Task: estimate the r²SCAN+rVV10 result for C7H6N2S2 in P21/c, No. 14.
Answer: hole mass (along b) 1.4 m_e, hole mass (at 6° from c) 1.9 m_e and hole mass (at 6° from the normal to the bc plane) 16 m_e

Q: What does r²SCAN give for Ca2TeO5 in C2/c, No. 15?
A: The hole mass (at 3° from the normal to the ab plane) is 3.2 m_e, the hole mass (at 3° from a) is 5.1 m_e and the hole mass (along b) is 15 m_e.